Calculated properties

r2SCAN+rVV10 predicts that the etch step *Zr + *OH + HF(g) + H2O(g) → *Zr-F + H2O(g) + H2O(g) (HF turning OH into H2O, with H2O as the proton's relay) on hydroxylated monoclinic ZrO2(001) with 7.5 bridging OH per nm² (1.07 nm² surface cell) has a transition-state O-Zr bond length, longer of the two bonds broken of 2.31 Å and a lower bound on the imaginary frequency of the transition state of 452 cm^-1.